First-principles data

## GaAlB2P4 (Cm), (010) surface, 3.5 Å film
hybrid DFT (HSE06) results
remark: doubtful: it includes the strain energy of another functional's geometry
surface formation energy: 0.7 J/m²

## MoSi2-type Ti2Pd (I4/mmm), (101) surface, 5.9 Å film
DFT (r2SCAN) results
surface formation energy: 2.2 J/m²

## CeSI (Pbca, #61), (001) facet, 3.7 Å film
optPBE-vdW results
remark: doubtful: it includes the strain energy of another functional's geometry
surface formation energy: 0.6 J/m²

## ZrCoGe (Pnma), (010) surface, 7.8 Å film
r2SCAN+rVV10 results
surface formation energy: 2.5 J/m²

## ScIn2N3 (Immm, #71), (010) facet, 4.6 Å film
hybrid DFT (HSE06) results
surface formation energy: 0.9 J/m²

## Sc3NiC4 (Immm), (100) surface, 5.1 Å film
DFT (PBEsol) results
surface formation energy: 2.4 J/m²

## Y5Sc4Rh4 (I4/m, #87), (101) facet, 11.8 Å film
DFT (PBEsol) results
surface formation energy: 1.2 J/m²

## InGaNSb (Pmn21), (100) surface, 11.5 Å film
DFT (r2SCAN) results
surface formation energy: 0.2 J/m²

## Cs2GeSeTe (P2_1/m, #11), (010) facet, 6.6 Å film
SevenNet-0 (machine-learned potential) results
surface formation energy: 0.1 J/m²

## Nb3AsP2 (Fdd2), (100) surface, 7.1 Å film
PET-OMat-S (machine-learned potential) results
surface formation energy: 2.0 J/m²

## Mg2Pb2Se3Te (P1), (010) surface, 4.2 Å film
PET-MAD-S 1.6 (machine-learned potential) results
surface formation energy: 0.2 J/m²

## Pb2Cd2SnSe5 (R-3m), (100) surface, 10.7 Å film
DFT (r2SCAN) results
surface formation energy: 0.5 J/m²

## PuNiC2 (Amm2, #38), (010) facet, 6.8 Å film
HSE03 results
remark: doubtful: it includes the strain energy of another functional's geometry
surface formation energy: 1.9 J/m²

## Au6Ag5Ge (Immm), (001) surface, 6.1 Å film
PET-OMat-S (machine-learned potential) results
surface formation energy: 0.9 J/m²

## wolframite-type GaTaO4 (P2/c, #13), (001) facet, 9.9 Å film
SevenNet-l3i5 (machine-learned potential) results
surface formation energy: 1.3 J/m²

## Rh5Ni (P4/mmm, #123), (110) facet, 3.8 Å film
HSE12 results
remark: doubtful: it includes the strain energy of another functional's geometry
surface formation energy: 2.7 J/m²